Zn6HgS6Se (R3m) was studied in Stillinger-Weber (force field), where its Voigt–Reuss–Hill shear modulus equals 25.64 GPa, its modulus of elasticity (Hill average) equals 69.60 GPa, its elastic constant C11 equals 117.3 GPa, its elastic constant C12 equals 61.61 GPa, its elastic constant C13 equals 62.24 GPa and its elastic constant C33 equals 124.1 GPa.
Within PET-OMAD-S+D3(BJ) (machine-learned potential), ordered Hg0.2Zn0.8Se0.8Te0.2 (Imm2) is found to have a Voigt–Reuss–Hill shear modulus of 22.52 GPa, a modulus of elasticity (Hill average) of 60.31 GPa, an isotropic Poisson ratio (VRH) of 0.339, a longitudinal sound speed in the polycrystalline material of 3.826 km s⁻¹, a transverse acoustic velocity v_T in polycrystalline form of 1.890 km s⁻¹ and a θ_D from the mean sound velocity of 219.5 K.
Within SevenNet-l3i5 (machine-learned potential), VAu3 (I4/mmm) (remark: not the ground state; doubtful: it relaxed to a cell whose proportions differ from the given one's by over 8%) is found to have a Voigt–Reuss–Hill shear modulus of 25.14 GPa, a modulus of elasticity (Hill average) of 70.83 GPa, an elastic constant C11 of 173.3 GPa, an elastic constant C12 of 91.50 GPa, an elastic constant C13 of 124.9 GPa and an elastic constant C33 of 135.2 GPa.
SnPtSe4 (Imma) was studied in PET-OMAD-S (machine-learned potential), where its Voigt–Reuss–Hill shear modulus equals 22.25 GPa, its modulus of elasticity (Hill average) equals 55.10 GPa, its isotropic Poisson ratio (VRH) equals 0.238, its longitudinal sound speed in the polycrystalline material equals 3.033 km s⁻¹, its transverse acoustic velocity v_T in polycrystalline form equals 1.778 km s⁻¹ and its θ_D from the mean sound velocity equals 201.3 K.
CsRhF6 (R-3) was studied in SevenNet-0 (machine-learned potential), where its Voigt–Reuss–Hill shear modulus equals 5.35 GPa, its modulus of elasticity (Hill average) equals 13.94 GPa, its elastic constant C11 equals 21.00 GPa, its elastic constant C12 equals 8.94 GPa, its elastic constant C13 equals 5.99 GPa and its elastic constant C33 equals 22.41 GPa.
L12 ZrPt3 (Pm-3m) was studied in PET-OMAD-S (machine-learned potential), where its Voigt–Reuss–Hill shear modulus equals 105.9 GPa, its modulus of elasticity (Hill average) equals 273.7 GPa, its elastic constant C11 equals 331.8 GPa, its elastic constant C12 equals 162.5 GPa, its elastic constant C44 equals 123.1 GPa and its isotropic Poisson ratio (VRH) equals 0.292.
Within PET-OMat-S (machine-learned potential), La2Ni3Ge (R-3m) is found to have a Voigt–Reuss–Hill shear modulus of 18.85 GPa, a modulus of elasticity (Hill average) of 52.78 GPa, an elastic constant C11 of 130.4 GPa, an elastic constant C12 of 59.88 GPa, an elastic constant C13 of 72.43 GPa and an elastic constant C33 of 125.3 GPa.
Within PET-MAD-S 1.6 (machine-learned potential), Cs2PbF6 (P-3m1) is found to have a Voigt–Reuss–Hill shear modulus of 11.83 GPa, a modulus of elasticity (Hill average) of 29.99 GPa, an elastic constant C11 of 42.50 GPa, an elastic constant C12 of 16.84 GPa, an elastic constant C13 of 14.93 GPa and an elastic constant C33 of 24.16 GPa.
ordered In0.75Al0.25Bi (R3m) was studied in PET-OMAD-S (machine-learned potential), where its Voigt–Reuss–Hill shear modulus equals 16.06 GPa, its modulus of elasticity (Hill average) equals 41.96 GPa, its elastic constant C11 equals 60.07 GPa, its elastic constant C12 equals 24.82 GPa, its elastic constant C13 equals 22.42 GPa and its elastic constant C33 equals 65.40 GPa.
KPd2H (Fd-3m) was studied in optB88-vdW, where its Voigt–Reuss–Hill shear modulus equals 16.06 GPa, its modulus of elasticity (Hill average) equals 44.22 GPa, its elastic constant C11 equals 78.73 GPa, its elastic constant C12 equals 50.08 GPa and its elastic constant C44 equals 17.34 GPa.
TiNbV4 (F-43m) was studied in MACE-MPA-0 (machine-learned potential), where its Voigt–Reuss–Hill shear modulus equals 60.24 GPa, its modulus of elasticity (Hill average) equals 159.6 GPa, its elastic constant C11 equals 227.4 GPa, its elastic constant C12 equals 114.1 GPa, its elastic constant C44 equals 62.74 GPa and its isotropic Poisson ratio (VRH) equals 0.325.
ZnIn2S2Se2 (P1) was studied in PET-OMat-S+D3(BJ) (machine-learned potential), where its Voigt–Reuss–Hill shear modulus equals 19.39 GPa, its modulus of elasticity (Hill average) equals 49.52 GPa, its isotropic Poisson ratio (VRH) equals 0.277, its longitudinal sound speed in the polycrystalline material equals 3.588 km s⁻¹, its transverse acoustic velocity v_T in polycrystalline form equals 1.993 km s⁻¹ and its θ_D from the mean sound velocity equals 225.6 K.
ordered W0.5Mo0.5PtAl2 (Pmmm) was studied in PET-OMAD-S (machine-learned potential), where its Voigt–Reuss–Hill shear modulus equals 65.68 GPa, its modulus of elasticity (Hill average) equals 176.7 GPa, its isotropic Poisson ratio (VRH) equals 0.345, its longitudinal sound speed in the polycrystalline material equals 5.022 km s⁻¹, its transverse acoustic velocity v_T in polycrystalline form equals 2.441 km s⁻¹ and its θ_D from the mean sound velocity equals 333.7 K.
Within MACE-MPA-0 (machine-learned potential), Mg2ZnCu2O5 (Imm2) is found to have a Voigt–Reuss–Hill shear modulus of 27.05 GPa, a modulus of elasticity (Hill average) of 75.26 GPa, an isotropic Poisson ratio (VRH) of 0.391, a longitudinal sound speed in the polycrystalline material of 5.876 km s⁻¹, a transverse acoustic velocity v_T in polycrystalline form of 2.485 km s⁻¹ and a θ_D from the mean sound velocity of 363.7 K.
Within PET-OMAD-S (machine-learned potential), Hf2Pd3Pt3 (Fmmm) is found to have a Voigt–Reuss–Hill shear modulus of 101.9 GPa, a modulus of elasticity (Hill average) of 262.2 GPa, a highest zone-center phonon frequency of the computed cell of 195.4 cm-1, a mixing enthalpy with respect to Pm-3m HfPd3 and Pm-3m HfPt3 of -21.40 meV per atom, an isotropic Poisson ratio (VRH) of 0.287 and a longitudinal sound speed in the polycrystalline material of 4.506 km s⁻¹.
Within PET-MAD-S 1.6 (machine-learned potential), ordered RbCl0.2I0.8 (Immm) is found to have a Voigt–Reuss–Hill shear modulus of 6.54 GPa, a modulus of elasticity (Hill average) of 16.35 GPa, an isotropic Poisson ratio (VRH) of 0.249, a longitudinal sound speed in the polycrystalline material of 2.403 km s⁻¹, a transverse acoustic velocity v_T in polycrystalline form of 1.389 km s⁻¹ and a θ_D from the mean sound velocity of 126.7 K.